First-principles data

1. TiTaSi, (100) film, about 11 Å thick (on the ordered crystal's own axes), with Hf for the outermost Ti: r2SCAN WF 4.07 eV
2. rhombohedral Ca3CoRhO6 (space group R-3c, #167), neutral Co vacancy (V_Co), 44-atom cell: r2SCAN+rVV10 (remark: doubtful: the run may have ended in a false, metastable or unconverged electronic or spin state) electronic DOS in a window of about ±0.4 eV centered on the Fermi energy 0.394 states/eV per atom, spin polarisation in the vicinity of the Fermi level -72.85 %
3. ordered chalcopyrite ZnSnP2, Si on the Zn site (Si_Zn), 1 in 8: r2SCAN unit-cell parameter a 5.707 angstrom, lattice parameter c 11.14 angstrom, mean dopant–neighbour distance over the 4 closest atoms 2.252 angstrom, volume change per atom 0.459 %
4. triclinic Pb8Sn4S9BrSe2 (space group P1, #1), middle pair: r2SCAN+rVV10 (remark: doubtful: it includes the strain energy of another functional's geometry) energy change ΔE on forming the pair from isolated defects 0.515 eV
5. hexagonal ordered YTe0.5Se0.5 (11-20) (space group P63/mmc, #194), 10.2 Å film: PBEsol electronic DOS in a window of about ±0.2 eV centered on the Fermi energy 0.616 states/eV per atom
6. ZrV2O7 (space group Pa-3), Ir substituting for Zr, 1 in 4: HSEsol theoretical widest DOS gap near the Fermi level E_F 1.226 eV, theoretical gap between the highest occupied and lowest unoccupied levels 0.938 eV, net spin magnetic moment per cell 1 Bohr magnetons, largest local spin magnetic moment μ_spin 0.529 Bohr magnetons; vs experiment: undoped ZrV2O7 (Pa-3): optical gap 2.05 eV (ceramic, 298 K, UV-vis absorption)
7. tetragonal MgCu4P2 (space group P42/mnm, #136): PBEsol bulk modulus B_0 124 GPa
8. orthorhombic Ir4Co6AgRh (space group Fmm2, #42): GAM magnetic moment per atom 1.07 μB/atom
9. orthorhombic Pd2B (space group Pnnm, #58): r2SCAN electronic DOS in a window of about ±0.2 eV centered on the Fermi energy 0.264 states/eV per atom
10. Ag5Cu2 (space group C2/m), (100) surface, 14.2 Å film: r2SCAN+D4 (remark: doubtful: it includes the strain energy of another functional's geometry) E_surf 1.48 J/m^2
11. orthorhombic Ag12In3Sn (space group Fmmm, #69), neutral Ag vacancy (V_Ag) (next to 8 Ag and 4 In), 32-atom cell: r2SCAN electronic DOS in a window of about ±0.4 eV centered on the Fermi energy 0.325 states/eV per atom
12. orthorhombic Ta2NbP (010) (space group Cmcm, #63), 14.4 Å film: HSE06 (remark: doubtful: it includes the strain energy of another functional's geometry) E_surf 2.82 J/m^2
13. tetragonal CaLaPd5As2 (space group P4/mmm, #123), neutral Ca vacancy (V_Ca), 36-atom cell: r2SCAN electronic DOS in a window of about ±0.4 eV centered on the Fermi energy 0.413 states/eV per atom
14. cubic Ba2As (110) (space group Fm-3m, #225), 16.4 Å film: WC WF 2.33 eV
15. AlZrTaO6 (space group P42nm), (100) surface, 4.7 Å film: r2SCAN E_surf 1.26 J/m^2
16. hexagonal Y3IrNi2Al3 (10-10) (space group P-62m, #189), 18.1 Å film: LDA theoretical bandgap energy 0.00 eV
17. orthorhombic Bi2SbTe4 (space group Imma, #74): r2SCAN crystallographic density D_x 7.031 g/cc, mean NN distance 3.127 angstrom, average distance between Bi and its 6 nearest neighbours 3.152 angstrom, average distance between Sb and its 6 nearest neighbours 3.142 angstrom
18. orthorhombic Zr3CoSi2 (001) (space group Pnma, #62), 10.3 Å film: r2SCAN+rVV10 WF 4.11 eV
19. orthorhombic BaRu2O6 (space group Pbam, #55): SCAN+rVV10 (remark: doubtful: it includes the strain energy of another functional's geometry) E_form -1.66 eV/atom
20. Sc2Rh3Sn2 (space group R3m), Si substituting for Sn (11-fold site), 1 in 8: WC (remark: doubtful: it includes the strain energy of another functional's geometry) substitution energy 0.12 eV
21. cubic HfMoCr4 (space group F-43m, #216), Ta on the Hf site (Ta_Hf), 1 in 4: PBEsol electronic DOS in a window of about ±0.4 eV centered on the Fermi energy 1.150 states/eV per atom
22. Hf4RhIn (space group P4/mmm), (110) surface, 4.6 Å film: PBEsol WF 4.01 eV
23. monoclinic MgO8Cl2 (space group P21/c, #14), N on the O site (N_O) (site 4 of 4), 1 in 32: r2SCAN unit-cell parameter a 4.877 angstrom, cell parameter along the b axis 8.487 angstrom, lattice parameter c 7.894 angstrom, mean shortest interatomic distance from the doping site 1.529 angstrom, volume change per atom 0.862 %
24. tetragonal CsAgCl2 (001), 9.7 Å film: HSEsol theoretical E_g^dir 3.956 eV